With PBEsol, we obtain for HfTiRu2 (Fm-3m) (+1.2% biaxial strain in the (001) plane) (remark: doubtful) a mean magnitude of the group velocity on the Fermi surface of 4.548 10⁵ m/s.